Compound & Space group & Method & Remark & ΔE$_{mix}$ vs. Imm2 LaPdGa$_{2}$Ge and Imm2 LaPdAl$_{2}$Ge [meV per atom] \\
\hline
GaAlPdLaGe & C2 & vdW-DF-C09 & doubtful: it includes the strain energy of another functional's geometry & 15.08 \\